Simulation summary

Compound; Symmetry; Functional; Remark; Result
monoclinic ordered GaSe0.25S0.75; Cm, monoclinic; rVV10; -; "hole conductivity effective mass (directional harmonic mean) 0.271 m_e; Voigt–Reuss–Hill shear modulus 18.90 GPa; Young's modulus (Voigt–Reuss–Hill average) 47.81 GPa; VRH Poisson's ratio 0.265"
orthorhombic Bi6Ca4O13; Amm2, orthorhombic; r2SCAN; -; hole conductivity effective mass (directional harmonic mean) 1.169 m_e
trigonal ordered Hg0.125Zn0.875S0.5Se0.5; P3m1, trigonal; r2SCAN; -; hole conductivity effective mass (directional harmonic mean) 0.402 m_e
In3GaAl3As7; R3m; r2SCAN; -; hole conductivity effective mass (directional harmonic mean) 0.184 m_e
tetragonal Mg4CsP2As; P4/mmm, tetragonal; PBEsol+D3(BJ); -; hole conductivity effective mass (directional harmonic mean) 0.558 m_e
rhombohedral ordered In0.4Al0.6As0.4Sb0.6; R3m, rhombohedral; r2SCAN; -; hole conductivity effective mass (directional harmonic mean) 0.151 m_e
orthorhombic Pb3CdS2Se2; Pmm2, orthorhombic; HSE06; doubtful; hole conductivity effective mass (directional harmonic mean) 0.123 m_e
CaSn2Te3; Immm; HLE17; -; hole conductivity effective mass (directional harmonic mean) 0.180 m_e
cubic ScNaCs2H6; Fm-3m, cubic; PBEsol; -; "hole conductivity effective mass (directional harmonic mean) 0.998 m_e; Voigt–Reuss–Hill shear modulus 14.79 GPa; Young's modulus (Voigt–Reuss–Hill average) 35.92 GPa; C11 33.94 GPa; C12 14.43 GPa"
monoclinic SrSF; C2/m, monoclinic; WC; -; hole conductivity effective mass (directional harmonic mean) 2.532 m_e
tetragonal ordered MgGe0.5Si0.5N2; I-4, tetragonal; r2SCAN; doubtful; hole conductivity effective mass (directional harmonic mean) 1.416 m_e
tetragonal GaCd2LiSe4; I-4, tetragonal; PBEsol; -; "hole conductivity effective mass (directional harmonic mean) 0.337 m_e; Voigt–Reuss–Hill shear modulus 16.53 GPa; Young's modulus (Voigt–Reuss–Hill average) 44.13 GPa; C11 58.63 GPa; C12 39.39 GPa"
rhombohedral Cd3Ba3SbAs2H3; R3, rhombohedral; r²SCAN+SOC; -; hole conductivity effective mass (directional harmonic mean) 0.223 m_e
RbNaZnS2; C2/c; BLYP+D3(BJ); -; hole conductivity effective mass (directional harmonic mean) 1.161 m_e
orthorhombic ordered RbTa0.5Nb0.5O3; Imm2, orthorhombic; SOGGA; doubtful; hole conductivity effective mass (directional harmonic mean) 1.615 m_e
LiAgAl2Te4; I-4; MGGAC; -; hole conductivity effective mass (directional harmonic mean) 0.628 m_e
monoclinic LuY2K3Te6; C2/m, monoclinic; HSE06; -; "hole conductivity effective mass (directional harmonic mean) 0.339 m_e; Voigt–Reuss–Hill shear modulus 18.54 GPa; Young's modulus (Voigt–Reuss–Hill average) 46.00 GPa; largest normal-mode wavenumber at the simulation cell's Brillouin-zone center 176.9 cm-1; mixing energy relative to KLuTe2 and KYTe2 in the R-3m structure 0.419 meV per atom; VRH Poisson's ratio 0.240"
Pb2SnSSe2; Imm2; r2SCAN; doubtful: the gap is so narrow that the bands may be inverted; hole conductivity effective mass (directional harmonic mean) 0.088 m_e
tetragonal PbMgLi2Se4; I-4, tetragonal; HLE17; -; hole conductivity effective mass (directional harmonic mean) 0.850 m_e
KRbNa2S2; P4mm; SOGGA11; doubtful; hole conductivity effective mass (directional harmonic mean) 2.270 m_e
tetragonal ordered Mg0.25Cd0.25Zn0.5S; I-42m, tetragonal; rMS-RPBEl; -; hole conductivity effective mass (directional harmonic mean) 0.489 m_e
tetragonal NbTlBa2O6; I4/m, tetragonal; LDA; doubtful; hole conductivity effective mass (directional harmonic mean) 0.864 m_e
tetragonal ordered AlP0.4As0.6; I-4m2, tetragonal; r2SCAN; -; "hole conductivity effective mass (directional harmonic mean) 0.338 m_e; Voigt–Reuss–Hill shear modulus 47.89 GPa; Young's modulus (Voigt–Reuss–Hill average) 120.3 GPa; C11 155.7 GPa; C12 30.97 GPa"
LiTlRuH6; P312; WC; -; hole conductivity effective mass (directional harmonic mean) 0.459 m_e